DFT results

With r2SCAN meta-GGA, we obtain for a Ga atom (bonded to 4 O; 2.88 Å from the defect) at an O vacancy holding one H (charge +1; as H on metal; the missing O was bonded to 2 In and 1 Ga; nearest metals In at 2.1 Å, In at 2.2 Å, Ga at 2.9 Å, Zn at 3.8 Å and Zn at 4.1 Å) in reduced-density amorphous InGaZnO4 (ρ = 5.53 g cm⁻³) (remark: such values missed their lab check; a learned potential made the glass) a NQCC C_Q for Ga-71 of 28.8 MHz and an EFG asymmetry parameter η of 0.24.